Computed values

We ran r2SCAN on HSE06 geometries on B on N's site next to Mg on B's site in h-BN (P63/mmc) (at the measured lattice, charge 0, spin 1/2, about C1 symmetry, nucleus: N with 3 B at 1.42 to 1.47 Å, 2.72 Å from the atom with the most spin) and found that its quadrupole coupling eQVzz/h of ¹⁴N is 0.58 MHz and its net spin on the atom (in its Voronoi cell) is 0.033 electrons.
We ran PBEsol on HSE06 geometries on substitutional magnesium on the aluminum site complexed with substitutional beryllium on the aluminum site in AlN (aluminum nitride) (charge -1, spin 1/2, about Cs symmetry, nucleus: N with 4 Al at 1.88 to 1.90 Å, 2.92 Å from the atom with the most spin, mean of 2 alike) (remark: the sign means little, as η is near 1) and found that its quadrupole coupling eQVzz/h of ¹⁴N is 0.17 MHz.